Calculated properties

Calculations on phosphorus trifluoride (PF₃) [No. 40] (under 8 GPa pressure) with SG4 (remark: doubtful) yield a hole eff. mass (directional harmonic avg.) of 5.396 m₀.

Calculations on TiSnPtSe₆ [No. 8] with mBEEF (remark: doubtful) yield a hole eff. mass (directional harmonic avg.) of 0.538 m₀.

Calculations on zinc gallate spinel (ε = +1.6% along [001], all other strain components zero) with DFT-LDA (remark: doubtful) yield a hole eff. mass (directional harmonic avg.) of 1.624 m₀.

With r2SCAN meta-GGA, we obtain for KNaSr₂Cl₆ [No. 146] ((101̄0)-plane biaxial strain: -0.8%) (remark: doubtful) a hole eff. mass (directional harmonic avg.) of 1.679 m₀.

With DFT-LDA, we obtain for C₂₃H₆F₁₀O₂S₂ [No. 2] (under 1 GPa pressure) (remark: doubtful) a hole eff. mass (directional harmonic avg.) of 2.397 m₀.

With r2SCAN meta-GGA, we obtain for Na₂InBiI₆ [No. 146] ((0001)-plane biaxial strain: -0.5%) a hole eff. mass (directional harmonic avg.) of 0.442 m₀.

Calculations on SiH₈ [No. 119] (under 2 GPa pressure) with MS1 yield a hole eff. mass (directional harmonic avg.) of 2.106 m₀.

With DFT-LDA, we obtain for CsAlSe₂ [No. 15] a hole eff. mass (directional harmonic avg.) of 1.446 m₀.

Calculations on LaSeH [No. 187] with WC yield a hole eff. mass (directional harmonic avg.) of 0.377 m₀, a G_VRH of 52.16 GPa, a Young's modulus E in the Hill approximation of 128.4 GPa, a C11 of 151.8 GPa and a C12 of 51.97 GPa.

Calculations on arsenic trioxide (As₂O₃) [No. 160] (ε = -3% along [11̄00], all other strain components zero) with SCAN+rVV10 yield a hole eff. mass (directional harmonic avg.) of 0.937 m₀, a strain-induced change in total energy of 8.959 meV/atom and a σ_uniaxial (tensile > 0) of -5.176 GPa.

Calculations on C₂H₆N₄O₂ [No. 14] with r2SCAN+rVV10 yield a hole eff. mass (directional harmonic avg.) of 3.789 m₀.

With r2SCAN+rVV10, we obtain for xenon difluoride (XeF₂) [No. 139] a hole eff. mass (directional harmonic avg.) of 1.859 m₀.

Calculations on Mg2Sc3AlO8 [R-3m] with DFT (PBEsol) (remark: doubtful) yield a hole eff. mass (directional harmonic avg.) of 1.125 m₀.

Calculations on Al₅N₃As₂ [No. 5] with r2SCAN meta-GGA (remark: doubtful) yield a hole eff. mass (directional harmonic avg.) of 1.376 m₀.

Calculations on Y3NbO7 [Pnma] with r2SCAN meta-GGA yield a hole eff. mass (directional harmonic avg.) of 2.946 m₀, a G_VRH of 79.22 GPa, a Young's modulus E in the Hill approximation of 199.8 GPa, a Poisson's ratio νH in the Hill approximation of 0.261 and a longitudinal acoustic velocity (polycrystalline average) of 6.746 km s⁻¹. When Y3NbO7 (Fm-3m) is measured, the Young's modulus is 236 GPa.

With SCAN, we obtain for BaGa₂Se₄ [No. 66] ((010)-plane biaxial strain: +0.75%) a hole eff. mass (directional harmonic avg.) of 0.652 m₀.

With r2SCAN meta-GGA, we obtain for Mg2Ta2O7 [C2/m] (-1.5% uniaxial strain along [100], other dimensions held) a hole eff. mass (directional harmonic avg.) of 1.550 m₀, a median optical transition energy of 9.296 eV, a strain-induced change in total energy of 2.706 meV/atom and a σ_uniaxial (tensile > 0) of -3.978 GPa.

Calculations on Mo2O2ICl7 [P1] with HSE06 hybrid DFT (remark: doubtful) yield a hole eff. mass (directional harmonic avg.) of 2.848 m₀.

Calculations on Cs₂ScI₅ [No. 123] (ε = +1.5% along [001], all other strain components zero) with MS-PBEl (remark: doubtful) yield a hole eff. mass (directional harmonic avg.) of 1.261 m₀.

Calculations on Cs2TiWN4 [I-4] with DFT (PBEsol) (remark: doubtful) yield a hole eff. mass (directional harmonic avg.) of 0.550 m₀.

Calculations on Hg₃BeS₄ [No. 160] with TASK yield a hole eff. mass (directional harmonic avg.) of 0.301 m₀.

With r2SCAN meta-GGA, we obtain for InAl₃P₃Sb [No. 25] (ε = +2% along [001], all other strain components zero) (remark: doubtful) a hole eff. mass (directional harmonic avg.) of 0.281 m₀.

With DFT (PBEsol), we obtain for TiO2(B) [C2/m] (+6.75% shear strain between [001] and [010]) (remark: doubtful) a hole eff. mass (directional harmonic avg.) of 3.761 m₀. Experiment gives unstrained TiO2 (anatase, I41/amd) a hole mass of 0.8 m_e.

With r2SCAN meta-GGA, we obtain for CsNaBi₂Ti₄O₁₂ [No. 38] ((001)-plane biaxial strain: -1%) (remark: doubtful) a hole eff. mass (directional harmonic avg.) of 1.485 m₀.